First-principles data

[DD-PBE0 on HSE06 geometries] tetragonal rutile SnO2, C at the O position (C(O)), charge +3, spin 1/2, about C1 symmetry, nucleus: O with 3 Sn at 2.03 to 2.12 Å, 2.75 Å from the atom with the most spin (remark: this charge is never the stable one; a lower, rearranged state exists): ¹⁷O isotropic hyperfine coupling constant = -25.4 MHz, ¹⁷O dipolar hyperfine coupling T (A∥ = a_iso + 2T) = -9.39 MHz, eQV_zz/h at the ¹⁷O nucleus = 6.41 MHz, Voronoi spin population of the atom = 0.056 electrons
[DD-PBE0 on HSE06 geometries] C-type Y2O3, N–N defect pair (N(O)–N(O)), charge +3, spin 1/2, about C1 symmetry, nucleus: Y with 5 O at 2.13 to 2.29 Å and 1 N at 2.58 Å, 2.58 Å from the atom with the most spin (remark: the isotropic part lacks core polarization): isotropic part of the ⁸⁹Y hyperfine tensor = -9.22 MHz, anisotropic ⁸⁹Y hyperfine parameter b (A∥ = a + 2b) = -1.56 MHz
[hybrid DFT (HSE06)] La on Si's site near the interface of nitrided SiO2 on the polar faces of 4H-SiC, 2.9 Å into the 4H-SiC from interface 1, the Si face, (0001), of 4H-SiC against nitrided SiO2 (remark: one site in one model; shallow levels aren't counted): thermodynamically stable charge state with EF at the 4H-SiC valence band maximum = 2 e, defect charge state with the Fermi level at the conduction band edge of 4H-SiC = -1 e
[r2SCAN+rVV10] single adatom of W on Cu(100) with one quarter of its top-layer sites taken by Cr (remark: not checked against measurements; the adatom is metastable, as it's lower once it enters or rearranges the surface; functionals disagree on its spin; the added element's arrangement is assumed): exchange-mechanism migration barrier of the adatom at the surface = 0.561 eV
[hybrid DFT (HSE06)] HfZrO4 in Pc, La on Zr's site next to Ta on Hf's site, polar orthorhombic phase, Hf and Zr in alternate (001) planes, charge +1, spin 1/2, about C1 symmetry, nucleus: Hf with 7 O at 2.01 to 2.33 Å, 2.08 Å from the atom with the most spin (remark: a lower, rearranged state exists; the isotropic part lacks core polarization): ¹⁷⁷Hf principal hyperfine coupling constant (smallest in magnitude) = -23.2 MHz, hafnium-177 hyperfine interaction tensor eigenvalue with the middle absolute value = -24.4 MHz, largest-magnitude principal value of the ¹⁷⁷Hf hyperfine tensor = -26.9 MHz
[LAK on r2SCAN geometries] amorphous In-Ga-Zn oxide (In:Ga:Zn = 1:1:2), O atom (bonded to 1 Ga and 2 Zn at 1.82 to 1.94 Å), defect-free, quenched sample 7 (remark: such values missed their lab check; a learned potential made the glass): electric quadrupole coupling constant C_Q of the O-17 nucleus = 5.03 MHz
[B3LYP-D4/C-PCM] second transition state in the aqueous oxidation of the Si-C bond of Si(OSiH3)2(OH)-CH3 (a cluster model of a low-k organosilicate) by H2O2, 3 further explicit waters, etchant at 1 mol/L, multistep oxidation; at this point: C-O forms, Si-C breaks, O-O breaks and H transfer: interatomic distance r(Si-C) for the bond to the departing group = 1.978 angstrom, imaginary frequency magnitude = 539 cm-1
[hybrid DFT (HSE06)] AlN, Ir at the Al position (Ir(Al)), charge -1, spin 3/2, about C3v symmetry, nucleus: N with 3 Al at 1.84 Å and 1 Ir at 2.10 Å, 2.1 Å from the atom with the most spin: nitrogen-14 hyperfine interaction tensor eigenvalue closest to zero = 2.24 MHz, intermediate-magnitude principal value of the ¹⁴N hyperfine tensor = 2.24 MHz, principal ¹⁴N hyperfine coupling constant of largest magnitude = 4.20 MHz, core polarisation term of the ¹⁴N isotropic HFCC = -1.82 MHz